Computed values

r2SCAN+rVV10 and r2SCAN gives NH<sub>4</sub>BeF<sub>3</sub> (ammonium trifluoroberyllate) in P2<sub>1</sub>/c a strongest infrared line of 3244 cm-1, a strongest infrared line's intensity of 977 km/mol, a total infrared intensity of 5281 km/mol and a highest polar longitudinal frequency of 3519 cm-1.